r2SCAN+rVV10 predicts that the CeO2(111) (fluorite structure)–Zn(0001) interface has a spacing of 2.29 Å.